DFT results

Calculations on Pd₅TeY [P4/mmm] with DFT (r2SCAN) yield a volumetric mass density of 9.69 g/cm3, a signed distance to the hull of all other phases (positive above) of 13 meV per atom, a crystal binding energy relative to isolated atoms of 4.48 eV/atom and a D(EF) of 0.38 per eV per atom.